Compound & Space group & System & Method & Remark & E$_{trap}$ [eV] \\
\hline
MgZn$_{3}$O$_{4}$ & Cm, #8 & self-localized electron & r2SCAN meta-GGA & no self-trapped carrier was found & 0.00 \\